rev-vdW-DF2 gives the band of the symmetric Si-O stretch of OH bonded to Si (one mode per cell) at the reacting site after the step O-H* + SiMe3Cl → O-SiMe3* + HCl on OH-terminated amorphous SiO$_{2}$ (4.1 OH nm⁻²) (supercell cross-section 1.5 nm²) (remark: not checked against measurements; one small patch, and a learned potential made the glass; the product may have lower forms) an infrared intensity (per cell, field normal to the surface) of 90 km/mol.